First-principles data

Q: What does HSE06 give for NaAgHgGeSSe3 [P1] (-2% biaxial strain in the (010) plane) (remark: without LO-TO splitting)?
A: The highest zone-center phonon is 373 cm-1.